DFT results

With PBEsol ΔSCF on r2SCAN+rVV10 geometries, we obtain for a surface Zr atom (bonded to 6 O, and to S of the adsorbate; 1.6 Å below the adsorbate-free surface's top heavy atom) beside intact adsorbed H2S on hydroxylated monoclinic ZrO2(-111), with 4.5 bridging OH per nm² (coverage 0.75 per nm²) (remark: its lab check passed, but had no case like this; its calibration, in a metal, may not carry over; at best metastable, as a reacted form is lower; less sure for a transition metal in a compound) a core-level Zr 3d5/2 binding energy (from the vacuum level of the adsorbate-free surface, calibrated to one measured line) of 185.56 eV.